otherwise hydrogen-terminated Si(111) surface, band of the umbrella of SiH3 bonded to Si (2 modes per cell) at the reacting site after the step Si2H6(g) → SiH3* + SiH3* (at two neighbouring top atoms (bare Si and bare Si)), slab model with a cell area of 1.2 nm² by DFT-PBEsol (remark: not checked against measurements; the product may have lower forms; rough, from few k-points) -> integrated IR absorption intensity per cell, summed over both in-plane polarisations 0.1 km/mol
freestanding (111)-oriented monoclinic HfO2 (P21/c) thin film with a thickness of 5 cation layers, with 3 adsorbed HCl per face in a 49 Å² surface unit cell by r²SCAN+rVV10 (remark: not checked against measurements; sensitive to the arrangement of H; the k-mesh can miss a band edge) -> electron affinity from the bulk CBM, averaged over both surfaces 4.50 eV
monoclinic gallium oxide, defect pair of a Li substitutional on Ga and a Li interstitial defect, charge 0, spin 1/2, on the Ga site with 4 O at a mean 1.84 Å, about C1 symmetry, nucleus: Li with 3 O at 1.79 to 1.95 Å, 1 Li at 2.24 Å and 1 Ga at 2.49 Å, part of the defect, 3.14 Å from the atom with the most spin by DD-PBE0 on HSE06 geometries (remark: a lower, rearranged state exists) -> ⁷Li isotropic hyperfine coupling constant -0.04 MHz, axial component b of the ⁷Li hyperfine tensor (A∥ = A_iso + 2b) 0.78 MHz, Voronoi spin population of the atom 0.000 electrons
diamond (carbon), Pt at a substitutional site, charge +1, spin 1/2, about C3v symmetry, nucleus: C with 4 C at 1.52 to 1.55 Å, 2.26 Å from the atom with the most spin, mean of 3 alike by DFT-HSE06 -> ¹³C Fermi contact term a 34.0 MHz, dipolar part of the ¹³C hyperfine interaction, (A∥ − A_iso)/2 3.77 MHz, Voronoi spin population of the atom 0.031 electrons, l = 0 projected spin population in the atom's PAW sphere 0.005 electrons, PAW-sphere p spin population of the atom 0.018 electrons
amorphous In-Ga-Zn-O (In:Ga:Zn = 2:1:1), In atom (bonded to 4 O and 1 H; to 5 O without the defect; 1.86 Å from the defect) at an O vacancy holding two H (charge 0; as two H on metals; the missing O was bonded to 1 In, 2 Ga and 1 Zn; nearest metals Ga at 1.7 Å, Zn at 1.8 Å, In at 2.2 Å, Ga at 3.1 Å and In at 3.7 Å) by HSE06 on r²SCAN geometries (remark: such values missed their lab check, which had only other elements; a learned potential made the glass) -> quadrupole coupling constant C_Q of ¹¹⁵In 230 MHz
titanium nitride in Fm-3m, open step (edge ∥ [11-2]) on the (111) surface (Ti termination), (375) vicinal, unreconstructed one-layer step, 7.4 Å wide terraces, PBEsol lowest-energy edge termination at midpoint chemical potentials, least-coordinated Ti having 3 neighbours, Δn(N) = +1 per period vs. bulk and terraces by RPBE on rescaled PBEsol geometries (remark: the same calculation in r2SCAN+rVV10 missed its lab check; the unreconstructed terrace may be unstable against steps) -> step energy per repeat unit at the midpoint of the pure-element chemical potential limits -968 meV, step line energy at the midpoint of the chemical potential range bounded by the pure elements -184.6 meV/Å, step formation energy per period in the Ti-rich limit (μ_Ti of pure Ti) 567 meV, step formation energy per period in the N-rich limit (μ_N of pure N) -2502 meV
gas-phase dissociation Cr(CO)5(NCMe)⁻ (in loosely held pieces) → Cr(CO)5⁻ + MeCN, NCMe: acetonitrile by ωB97M-V//ωB97X-D3(BJ) (remark: not checked against measurements; the ion may have a lower form) -> ΔE of dissociation at 0 K 0.37 eV
interstitial Ru in amorphous WO3, charge state +3, EF at midgap, averaged over the lowest-energy site of each cell by DD-PBE0 on r²SCAN geometries (remark: not checked against measurements; a learned potential made the glass; the glass settled further in some cells) -> incorporation energy relative to an isolated Ru atom -8.15 eV
wurtzite AlN in P63mc, vanadium (V, which isn't a vacancy) on Al's site, charge -1, spin 3/2, about C1 symmetry, nucleus: Al with 4 N at 1.84 to 1.90 Å, 3.13 Å from the atom with the most spin by DD-PBE0 on HSE06 geometries (remark: the isotropic part lacks core polarization) -> a_iso(²⁷Al) 6.95 MHz, ²⁷Al anisotropic hyperfine constant b (A∥ = a + 2b) 0.68 MHz
the gas-phase ligand exchange HfI4 + Zn(C2H5)2 → Hf(C2H5)I3 + Zn(C2H5)I by PW6B95-D3(BJ)//ωB97X-D3(BJ) (remark: not checked against measurements) -> ΔH of reaction at 298 K -9.3 kJ/mol
reaction HF* → F* + H* on Ru/Si-terminated CsCl-type RuSi(110) precovered with 10.3 F per nm², periodic surface cell of 0.97 square nanometres by optB88-vdW//rev-vdW-DF2 (remark: the same calculation in rev-vdW-DF2 missed its lab check on clean surfaces' barriers; the layer has a lower arrangement that the search missed; the barrier may be too high, as the path starts above the reactants' lowest state; the surface itself rearranges; counts from the reactant's rearranged layer; the top may be too high, as its layer is in a higher form than the reactant's; the search may have missed a lower arrangement of the layer; may include a further rebuilding of the surface; the layer is metastable; a lower path, on which other bonds change too, may exist) -> apparent activation energy relative to the gas-phase reactant 1.04 eV
amorphous InGaZnO4 with 6.9 OH groups per square nanometer, reaction O-SnBr3* + H2O → O-SnBr2(OH)* + HBr (co-reactant's ligand exchange; following O-H* + SnBr4 → O-SnBr3* + HBr; the grafted Sn is bonded to three O of the surface), 1.16 nm² simulation cell by RPBE//r²SCAN+rVV10 (remark: not checked against measurements; one patch of a glass that a learned potential made) -> adsorption energy before reaction, E(adsorbed) − E(separated) -0.63 eV, reaction energy ΔE, separated reactants → separated products, at the most favorable site found 0.05 eV
N_O near the SiO2/GaN polar-face interfaces, amorphous SiO2 on GaN(000-1) (N face), interface no. 2, 6.0 Å from the interface into the SiO2, site with 2 Si nearest neighbours by HISS (remark: one site in one model; the same calculation in HSE06 missed its lab check) -> trap energy ET − EV for the 0/-1 transition, with respect to the GaN valence band 3.37 eV
uncovered (0001) face of cobalt, band of the S-C stretch of CH2 bonded to C and S (one mode per cell) at the reacting site after the step EtSH → SEt* + H* (EtSH dissociates at a bond to H), slab model with a cell area of 0.8 nm² by r²SCAN+rVV10 (remark: not checked against measurements; the product may have lower forms) -> infrared intensity per cell for polarization perpendicular to the surface 0.2 km/mol
a-In-Ga-O (cation ratio In:Ga = 1:5), Ga atom (neighbours O at 1.94, 1.94, 1.97, 2.00 and 2.26 Å; H at 1.65 Å; nearest metal Ga at 2.89 Å; 1.65 Å from the defect) at interstitial H (charge -1; as H on metal; nearest metals Ga at 1.6 Å, Ga at 1.7 Å, Ga at 2.7 Å, Ga at 3.1 Å and Ga at 3.1 Å) by HSE06 on r²SCAN geometries (remark: such values missed their lab check; a learned potential made the glass; usually not the lowest form at this charge; the sign means little, as η is near 1) -> C_Q (e²qQ/h) of ⁷¹Ga 10.3 MHz, asymmetry parameter of the nuclear quadrupole interaction 0.90
α-alumina, defect pair of a Ca substitutional on Al and a Cu interstitial defect, charge +2, spin 1, about C1 symmetry, nucleus: Cu with 6 O at 1.87 to 1.92 Å and 1 Al at 2.27 Å, part of the defect and with the most spin by r²SCAN on HSE06 geometries (remark: transition-metal guests' couplings missed their lab check; the orbital term is left out, and may be large) -> ⁶³Cu anisotropic hyperfine constant b (A∥ = a + 2b) -8.37 MHz
luzonite Ga3AlAs4 in P-43m, interstitial F, an ordered alloy by DD-RSH-CAM (remark: a lower state may be missing; this method missed its lab check) -> (1+/1−) CTL above the VBM 0.28 eV, (1+/1−) CTL below the CBM 1.62 eV
first intermediate in the aqueous oxidation of the Si-Sb bond of SiH2(OH)-SbH2 (a cluster model of antimony-doped silicon) by H2O2 with NH3, 3 further explicit waters, etchant at 1 mol/L, its parts already together, multistep oxidation; at this point: adduct by ωB97M-V/SMD//B3LYP-D4 -> Wiberg bond index (WBI) for the Si-Sb bond to the departing group 0.66, IAO net charge q(Si) of the central atom 1.07 e, IAO-derived partial atomic charge on the Sb being displaced -0.19 e
the reaction NiCp(NO)* → Ni(Cp)* + NO* on Al/Ni-terminated NiAl(110) precovered with 12.8 Al per nm², 0.94 nm² cell by RPBE//rev-vdW-DF2 (remark: the surface itself rearranges; it binds differently on the clean surface) -> change in transition-state energy from the clean surface, with both energies relative to the gas -1.09 eV
reaction AlCpCl* → Al(Cp)* + Cl* on Al/Ru-terminated RuAl(110) by harmonic transition-state theory on RPBE//rev-vdW-DF2 (remark: an adsorbate's ring lies on the surface, and has nearly left its metal) -> log10 of the forward rate constant in s⁻¹ at 200 °C 5.1, log10 of the forward rate constant in s⁻¹ at 300 °C 6.4, log10 of the forward rate constant in s⁻¹ at 400 °C 7.2, log10 of the reverse rate coefficient in s⁻¹ per surface site at 300 °C, for unit coverages of the reacting species 12.7
amorphous In-Ga-Zn-O (In:Ga:Zn = 3:1:1), Ga atom (with a share of the trapped electrons; neighbours O at 1.88, 1.89 and 2.01 Å; nearest metal In at 2.80 Å; 1.45 Å from the defect) at an O vacancy (charge 0; the missing O was bonded to 2 In, 1 Ga and 1 Zn; nearest metals Ga at 1.4 Å, In at 2.0 Å, In at 2.2 Å, Zn at 2.6 Å and Ga at 3.2 Å) by HSE06 on r²SCAN geometries (remark: such values missed their lab check; a learned potential made the glass; it may ionize in a larger cell) -> C_Q (e²qQ/h) of ⁷¹Ga 22.6 MHz, asymmetry parameter of the nuclear quadrupole interaction 0.80
uncovered (111) face of copper, C atom (bonded to 3 H and O; one of 4 alike) of intact adsorbed Ti(OMe)4, surface concentration Γ = 1.14 nm⁻² by PBEsol ΔSCF on r²SCAN+rVV10 geometries (remark: its lab check passed, but had no case like this; the hole is probably overscreened in this small cell; a charge-transfer final state, so the main line may lie higher) -> C 1s BE (vs. EF, one-point calibration to experiment) 286.77 eV
gaseous SeH(OtBu), name: (tert-butoxo)hydridoselenium by binary-encounter-Bethe (BEB) theory on G0W0 levels//ωB97X-D3(BJ) (remark: not checked against measurements) -> electron energy at the peak of the ionisation cross section 72 eV
a shorted capacitor of polar (Pca21) ZrO2 (001) between Ti-ended TiN(111) electrodes, 8 cation planes thick, rock-salt TiN strained to fit the film, abrupt single-domain model, polarization counted from cubic fluorite, with 1/2 H added for each outermost cation at its top interface by PBEsol on r²SCAN+rVV10 geometries (remark: not checked against measurements; a band edge is near the Fermi level in r2SCAN+rVV10, so carriers may spill into the film; electrons in the film probably pin an interface's barrier) -> change in mean electron barrier of both interfaces on polarization reversal (Pup − P_down) 0.21 eV
SiCl2F on Si/Ti-terminated Ti5Si3(0001) by RPBE//rev-vdW-DF2 (remark: the same calculation in rev-vdW-DF2 missed its lab check; the program warned about an electronic state) -> reaction energy of formation from gaseous HF, SiH4, HCl and H2 -3.87 eV
gas-phase ion-pair formation e⁻ + TeH(hmds) → TeH⁻ + hmds⁺ (rearranged) + e⁻, hmds: bis(trimethylsilyl)amido by r²SCAN-D4//ωB97X-D3(BJ) (remark: not checked against measurements) -> 0 K thermochemical limit for the reaction 5.84 eV
amorphous In-Ga-Zn-O (In:Ga:Zn = 5:1:6), Ga atom (neighbours O at 1.79, 1.84 and 1.89 Å; nearest metal Zn at 2.78 Å; 1.64 Å from the defect) with the most spin in its sphere at an O vacancy holding one H (charge 0; as H on metal; the missing O was bonded to 1 In, 1 Ga and 2 Zn; nearest metals Ga at 1.6 Å, In at 2.0 Å, Zn at 2.6 Å, Zn at 2.7 Å and Zn at 2.7 Å) by LAK on r²SCAN geometries (remark: a learned potential made the glass; it may ionize in a larger cell; this form is never the stable one in HSE06) -> site-projected s spin magnetisation (PAW sphere) 0.064 electrons, atomic p spin population (PAW sphere) 0.086 electrons, d component of the site-projected spin magnetisation (PAW sphere) 0.009 electrons
initially bare MgO(100), then modified (O replaced by 2 F: 0.7 per nm²), recoil ejection of MgF from the surface, kick along the outward normal to the group MgF as a whole with ligands that it shared with its neighbours, which has 4 Mg-O, 1 Mg-F and 1 F-Mg bonds to the surface and whose Mg lies 1.41 Å below the highest atom, 1.41 nm² cell at 0 K by DFT-r2SCAN -> mean d_Mg-O to the surface prior to the kick 2.17 Å, Mg–F internuclear separation for the bond holding it to the surface before the recoil is applied 2.36 Å, F–Mg internuclear separation for the bond holding it to the surface before the recoil is applied 2.05 Å, Mg–F distance inside the group before the recoil kick 2.04 Å, total Bader charge of the group before recoil 0.81 e, Bader effective charge of the struck magnesium atom before momentum transfer 1.70 e
wurtzite gallium nitride in P6_3mc, defect pair of a Sn substitutional on Ga and a F interstitial defect, lowest-energy configuration for each charge state by DD-r²SCAN (remark: not checked against measurements) -> relaxation volume of the defect with charge +1, electron chemical potential at the VBM 16.9 Å³, trace of the relaxation volume tensor for q = +1, EF at the CBM 22.9 Å³, dΔE_f/dε for (001) in-plane biaxial strain (positive in tension), q = +1, εF = 0 at the VBM -272 meV/%, minimum ∂E_form/∂ε over orientations, uniaxial tension along [100] with lateral relaxation, charge state +1, Fermi level at Ev -107 meV/%, max ∂E_form/∂ε for [100] uniaxial stress, tension positive, maximum taken over orientations, charge state q = +1, εF = VBM -83 meV/%
F-decorated As vacancy near the Al2O3 interface on the In-terminated InAs(001) surface, d = 2.0 Å into InAs, measured from interface 1 (Al2O3 on the upper, cation-terminated (001) face of InAs) by HISS (remark: one site in one model; a nearby site is lower; a lower state of another sort isn't counted; includes a wider rearrangement of the stack; the defect moves or rebonds away from this site; its depth differs with its charge; not checked against measurements) -> energy released on binding a free F atom, with the defect in charge state +1 both before and after 3.59 eV, BE w.r.t. free F atom (positive = bound, EF at InAs CB edge) 3.86 eV
hydrogenated amorphous silicon, with 10% H (modelled as H12Si108), reaction Si-Si + HBr → Si-Br + H-Si of one molecule with one Si-Si bond, at one 2.31 Å bond picked as typical, with the attacked Si bonded to 4 Si, and the leaving Si to 4 Si at angles of 100°, 103° and 109° to the bond by rev-vdW-DF2 on r²SCAN+rVV10 geometries (remark: the same calculation in r2SCAN+rVV10 missed its lab check on reaction energies; a learned potential made the glass; other bonds change too; some cells of the glass have a lower form; the molecule splits at another bond first; the attacked bond doesn't fully break) -> reaction energy relative to the gas-phase molecule and the pristine glass (negative = exothermic) 1.81 eV
bond-breaking step SiF3N(CH3)2* → N(CH3)2* + SiF3* on the Mo/Si-terminated (110) slab of tetragonal MoSi2 by optB88-vdW//rev-vdW-DF2 (remark: not checked against measurements) -> reaction energy relative to isolated adsorbed species, without coadsorbate interactions -0.47 eV